DFT results

Within transition-state theory on optB88-vdW//r2SCAN+rVV10 (no better than guessing on published processes), the initial uptake of tetrakis(dimethylamido)zirconium after the inhibitor acetic acid (100 Pa; a layer with a one-molecule gap in each cell wherever it stays) on bare Cu(111) as against amorphous SiO2 with 4.1 × 10¹⁴ OH/cm² (at 10 Pa precursor) (remark: r2SCAN+rVV10 missed its lab check on sticking probabilities; first steps on ideal surfaces, not a film's selectivity; one patch of a glass that a learned potential made; the slab has a lower form; this approach missed its lab check on selectivity; uptake on Cu(111) is rough; uptake on SiO2 is rough) is found to have a log10 uptake rate on Cu(111) minus log10 uptake rate on SiO2 at 150 °C of -1.4.